Heusler AlCo2Ti, Mo_Co defect, 1 out of 16 by DFT (PBEsol) => density of states N(E) averaged over approximately E_F ± 0.4 eV 0.574 states/eV per atom, spin polarization around the Fermi energy 21.32 %, total spin magnetic moment of the cell 4.596 Bohr magnetons, maximum spin magnetic moment on a single atom 0.540 Bohr magnetons
CdAg2SiSe2Te2 (space group Fmm2, orthorhombic), (110) surface plane, 9.1 Å thick film by DFT (PBEsol) => surface energy 0.38 J m⁻²